First-principles data

| compound | space group | theory | remark | ΔH$_{mix}$ relative to W$_2$MoO$_9$ (Cmmm) and Te$_2$MoO$_9$ (Cmmm) [meV per atom] |
|---|---|---|---|---|
| WTeMoO$_9$ | Amm2 | DFT (PBE) | doubtful: the cell and its end members may not have kept one structure | -18.82 |